First-principles data

Crystal	System	Functional	Remark	In 1s binding energy shift without final-state effects, relative to the In average in the defect-free film [eV]	Initial-state ΔBE(In 1s) vs. the same atom without the defect [eV]
amorphous indium gallium oxide with an atomic In:Ga ratio of 1:5	In atom (bonded to 5 O; to 6 O without the defect; 2.55 Å from the defect) at an O vacancy holding two H (charge +2; as one H on metal and a hydroxyl; the missing O was bonded to 1 In and 2 Ga; nearest metals Ga at 1.8 Å, Ga at 1.9 Å, In at 2.5 Å, Ga at 3.2 Å and Ga at 3.6 Å)	r²SCAN	not checked against measurements; a learned potential made the glass; without the cell's charged background, about 0.2 eV higher per unit of positive charge; with the core hole its sign may differ	0.28	0.42
amorphous indium zinc oxide with an atomic In:Zn ratio of 2:1	In atom (bonded to 5 O; 3.28 Å from the defect) at interstitial H (charge +1; as a hydroxyl; nearest metals Zn at 2.4 Å, In at 2.5 Å, Zn at 2.5 Å, In at 2.9 Å and Zn at 3.1 Å)	r²SCAN	not checked against measurements; a learned potential made the glass; without the cell's charged background, about 0.2 eV higher per unit of positive charge; with the core hole its sign may differ	0.24	0.12
amorphous In-Zn oxide (In:Zn = 5:1)	In atom (bonded to 4 O; 3.85 Å from the defect) at interstitial H (charge +1; as a hydroxyl; nearest metals In at 2.6 Å, In at 2.8 Å, In at 2.9 Å, In at 2.9 Å and In at 3.1 Å)	r²SCAN	not checked against measurements; a learned potential made the glass; without the cell's charged background, about 0.2 eV higher per unit of positive charge; with the core hole its sign may differ	0.49	0.04
amorphous indium gallium oxide with an atomic In:Ga ratio of 3:1	In atom (bonded to 6 O; 3.34 Å from the defect) at interstitial H (charge -1; as a hydroxyl; nearest metals In at 2.5 Å, In at 2.6 Å, In at 2.8 Å, In at 3.0 Å and In at 3.3 Å)	r²SCAN	not checked against measurements; a learned potential made the glass; it may ionize in a larger cell; metals trap two of the electrons, and in HSE06 such forms are almost never as stable as charge +1; without the cell's charged background, about 0.2 eV higher per unit of positive charge; with the core hole its sign may differ	-0.40	0.08
non-crystalline In–Ga–Zn oxide with [In]:[Ga]:[Zn] = 1:4:1	In atom (bonded to 5 O; 2.82 Å from the defect) at interstitial H (charge -1; as a hydroxyl; nearest metals Ga at 2.4 Å, Zn at 2.5 Å, Ga at 2.8 Å, In at 2.8 Å and Zn at 3.0 Å)	r²SCAN	not checked against measurements; a learned potential made the glass; metals trap two of the electrons, and in HSE06 such forms are almost never as stable as charge +1; without the cell's charged background, about 0.2 eV higher per unit of positive charge; with the core hole its sign may differ	-0.21	0.23
amorphous In-Ga oxide (In:Ga = 1:1)	In atom (with a share of the trapped electrons; neighbours O at 2.05, 2.18, 2.19, 2.24 and 2.26 Å; nearest metal Ga at 2.80 Å; 2.08 Å from the defect) at an O vacancy (charge 0; the missing O was bonded to 3 In and 1 Ga; nearest metals Ga at 1.6 Å, In at 2.1 Å, In at 2.6 Å, In at 2.6 Å and Ga at 3.6 Å)	r²SCAN	not checked against measurements; a learned potential made the glass; with the core hole its sign may differ	0.04	0.28
non-crystalline In–Ga–Zn oxide with [In]:[Ga]:[Zn] = 3:2:1	In atom (bonded to 6 O; 2.59 Å from the defect) at interstitial H (charge +1; as a hydroxyl; nearest metals In at 2.6 Å, In at 2.6 Å, Ga at 2.6 Å, Ga at 2.7 Å and In at 3.0 Å)	r²SCAN	not checked against measurements; a learned potential made the glass; without the cell's charged background, about 0.2 eV higher per unit of positive charge; with the core hole its sign may differ	-0.20	0.29
amorphous indium gallium oxide with an atomic In:Ga ratio of 2:1	In atom (bonded to 5 O and 1 H; to 6 O without the defect; 2.00 Å from the defect) at an O vacancy with one H 2.6 Å away (charge -1; as H on metal; the missing O was bonded to 3 In and 1 Ga; the metals nearest to the vacant site are In at 1.7 Å, Ga at 2.2 Å, In at 2.2 Å, Ga at 2.5 Å and Ga at 3.5 Å)	r²SCAN	not checked against measurements; a learned potential made the glass; metals trap two of the electrons, and in HSE06 such forms are almost never as stable as charge +1; without the cell's charged background, about 0.2 eV higher per unit of positive charge; with the core hole its sign may differ	0.53	0.03